DFT results

ZnCd2Hg3S3Te3 (space group Cm) by r²SCANh (remark: doubtful: it includes the strain energy of another functional's geometry) -> energy of mixing ΔE_mix (reference states: CdHgSTe and ZnHgSTe, both in space group R3m) 1.985 meV per atom